- InGaZnO$_{4}$ (amorphous, quench rate = 270 K/ps), Ga atom (bonded to 4 O at 1.85 to 1.91 Å), undefected host, quenched structure no. 5: LAK on r2SCAN geometries (remark: such values missed their lab check; a learned potential made the glass) quadrupole coupling C_Q of ⁷¹Ga 13.6 MHz